* amorphous InGaZnO4 of low density (4.75 g/cm³), O atom (bonded to 1 In and 2 Ga; 2.99 Å from the defect) at an O vacancy holding one H (charge -1; as H on metal; the missing O was bonded to 1 In, 1 Ga and 1 Zn; nearest metals In at 2.0 Å, Zn at 2.0 Å, Ga at 2.0 Å, Ga at 3.0 Å and Zn at 3.7 Å): HSE06 on r²SCAN geometries (remark: such values missed their lab check; a learned potential made the glass; it may ionize in a larger cell; metals trap two of the electrons, and in HSE06 such forms are almost never as stable as charge +1) ¹⁷O quadrupole coupling C_Q (eQV_zz/h) 5.22 MHz